Computed values

PBEsol on HSE06 geometries gives the Mo_In–Si_In center in bixbyite indium oxide (charge +2, spin 1, on the In site with 6 O at a mean 2.19 Å and the In site with 6 O at a mean 2.19 Å, about C1 symmetry, nucleus: In with 6 O at 2.11 to 2.35 Å, 3.42 Å from the atom with the most spin) (remark: the isotropic part lacks core polarization) an isotropic ¹¹⁵In hyperfine coupling a of 146 MHz and an axial ¹¹⁵In hyperfine coupling b (A∥ = a + 2b) of 2.11 MHz.
r2SCAN on HSE06 geometries predicts that N on O's site next to interstitial Li in α-quartz SiO2 [P3221] (charge +1, spin 1/2, about C1 symmetry, nucleus: O with 2 Si at 1.59 to 1.62 Å, 2.71 Å from the atom with the most spin) has a quadrupole coupling eQVzz/h of ¹⁷O of -4.87 MHz and a net spin on the atom (in its Voronoi cell) of 0.024 electrons.
PBEsol on r2SCAN geometries gives an extra Rh atom in H-free amorphous silicon oxycarbide with 9% C (defect charge +2, E_F at mid-gap, mean over cells (lowest-energy site in each)) (remark: not checked against measurements; the glass is a bond-switching model; this method may prefer other sites) a solution energy (against bulk Rh) of 5.99 eV and a solution energy (against a free Rh atom) of -0.69 eV.
r2SCAN+rVV10 predicts that a neutral In atom on Si's site in clean P-terminated Si(001) (2×1) (slab area 2.36 nm² per cell) (remark: includes a rearrangement of the surface) has a Hirshfeld charge of the In atom (in the third atomic layer (under a dimer row)) of 0.08 e.
LC-ωPBE-D3(BJ)/SMD//B3LYP-D4 predicts that the rupture of the Si–N linkage upon H2PO4⁻ attack on Si(NH2)2(OH)–N(SiH3)2 (a molecular model of silicon nitride) in aqueous media (associative pathway, 3 additional explicit waters, etchant concentration 1 mol/L) (remark: this method missed its lab check) has a Gibbs energy of the reactant complex relative to the separated reactants (25 °C) of -0.9 kJ/mol, a Gibbs energy of the first transition state relative to the separated reactants (Si-O forms, 25 °C) of 28.7 kJ/mol, a Gibbs energy of the first intermediate relative to the separated reactants (adduct, 25 °C) of 22.4 kJ/mol, a Gibbs energy of the second transition state relative to the separated reactants (H transfer, 25 °C) of 23.4 kJ/mol, a Gibbs energy of the second intermediate relative to the separated reactants (adduct, 25 °C) of -20.8 kJ/mol and a Gibbs energy of the third transition state relative to the separated reactants (H transfer, 25 °C) of 1.1 kJ/mol.
RPBE//rev-vdW-DF2 gives I abstraction from CH3CH2I* forming C2H5* and I* on Ir(111) functionalized with 3.1 acac per nm² (1.61 nm² cell, acac: acetylacetonate) (remark: the layer has a lower arrangement that the search missed; the layer rearranges into a higher form than its reference, and a lower one may exist; the search may have missed a lower arrangement of the layer; further bonds break past the saddle; the reactant is unbound in this method, so this means little) an activation barrier from the adsorbed reactant of 2.69 eV.
HSE06 predicts that Ga on Si's site next to Mg on Si's site in 4H-SiC [P63mc] (4H polytype, charge -1, spin 1, on the hexagonal site of Si and the quasi-cubic site of Si, about C1 symmetry, nucleus: Ga with 4 C at 1.98 to 1.99 Å, part of the defect, 1.98 Å from the atom with the most spin) (remark: the ground state is unsure; the isotropic part lacks core polarization) has an isotropic ⁶⁹Ga hyperfine coupling a of -48.2 MHz and an axial ⁶⁹Ga hyperfine coupling b (A∥ = a + 2b) of 2.61 MHz.
harmonic transition-state theory on RPBE//rev-vdW-DF2 gives the reaction Ni(Me-amd)2* + H* → Ni(Me-amd)* + HMe-amd* on Ni(111) (HMe-amd: N,N'-dimethylacetamidine, Me-amd: N,N'-dimethylacetamidinate) (remark: the saddle is only one stage's, and another may be higher; DFT didn't follow the whole path) a log10 of the forward rate constant in s⁻¹ (200 °C, per site at unit coverages) of 4.5, a log10 of the forward rate constant in s⁻¹ (300 °C, per site at unit coverages) of 6.5, a log10 of the forward rate constant in s⁻¹ (400 °C, per site at unit coverages) of 7.9 and a log10 of the backward rate constant in s⁻¹ (300 °C, per site at unit coverages) of 4.1.